Simulation summary

Ba3Sr [Pmm2] / GGA-PBEsol (remark: doubtful) / room-temperature resistivity: 110.6 μΩ·cm
Ta [Im-3m] / r²SCAN / room-temperature resistivity: 14.3 μΩ·cm; vs experimental value: resistivity = 13.1 μΩ cm (bcc)